Computed values

Compound, Functional, Remark, Result
R-3 MnTiO3(10-14) on F-43m InP(110), r²SCAN+rVV10 with HSE06 band edges, -, valence-band offset (MnTiO3 minus InP) -1.11 eV; conduction-band offset (MnTiO3 minus InP) 0.860 eV
CdSnP2(110) [I-42d]/Ge(110) [Fd-3m], r²SCAN+rVV10 with HSE06 band edges, -, valence-band offset (CdSnP2 minus Ge) -0.843 eV; conduction-band offset (CdSnP2 minus Ge) -0.314 eV
Na3P(10-11) [P63/mmc]/MgCN2(01-12) [R-3m], r²SCAN+rVV10 with HSE06 band edges, -, valence-band offset (Na3P minus MgCN2) 2.39 eV; conduction-band offset (Na3P minus MgCN2) -1.48 eV
"Ar(110) [Fm-3m]/La2Si2O7(001) [P21/c], coincidence cell 2", r²SCAN+rVV10 with HSE06 band edges, -, valence-band offset (Ar minus La2Si2O7) -3.68 eV; conduction-band offset (Ar minus La2Si2O7) -0.212 eV
RbHoO2(0001) [R-3m]/MoTe2(0001) [P63/mmc], r²SCAN+rVV10 with HSE06 band edges, 4f levels left out, valence-band offset (RbHoO2 minus MoTe2) 0.137 eV; conduction-band offset (RbHoO2 minus MoTe2) 3.99 eV
Cs2O(0001) [R-3m]/SrO2(001) [I4/mmm], r²SCAN+rVV10 with HSE06 band edges, -, valence-band offset (Cs2O minus SrO2) 3.42 eV; conduction-band offset (Cs2O minus SrO2) 0.979 eV
KZnF3(100) [Pm-3m]/La2O2Te(102) [I4/mmm], r²SCAN+rVV10 with HSE06 band edges, -, valence-band offset (KZnF3 minus La2O2Te) -3.93 eV; conduction-band offset (KZnF3 minus La2O2Te) -0.174 eV
Ga2Te5(121) [I4/m]/SrN6(001) [Fddd], r²SCAN+rVV10 with HSE06 band edges, -, valence-band offset (Ga2Te5 minus SrN6) 2.65 eV; conduction-band offset (Ga2Te5 minus SrN6) -0.769 eV
ZnRh2O4(100) [Fd-3m]/LaP(100) [Fm-3m], r²SCAN+rVV10 with HSE06 band edges, -, valence-band offset (ZnRh2O4 minus LaP) -0.896 eV; conduction-band offset (ZnRh2O4 minus LaP) 1.96 eV
"NaBr(110) [Fm-3m]/RbDyS2(10-14) [R-3m], coincidence cell 2", r²SCAN+rVV10 with HSE06 band edges, 4f levels left out, valence-band offset (NaBr minus RbDyS2) -1.92 eV; conduction-band offset (NaBr minus RbDyS2) 0.282 eV
"Ba2BiSbO6(10-14) [R-3]/MoSe2(0001) [P63/mmc], coincidence cell 2", r²SCAN+rVV10 with HSE06 band edges, -, valence-band offset (Ba2BiSbO6 minus MoSe2) -0.353 eV; conduction-band offset (Ba2BiSbO6 minus MoSe2) 0.947 eV
AlN(11-20) [P63mc]/Lu2WO6(100) [P2/c], r²SCAN+rVV10 with HSE06 band edges, -, valence-band offset (AlN minus Lu2WO6) 1.79 eV; conduction-band offset (AlN minus Lu2WO6) 2.69 eV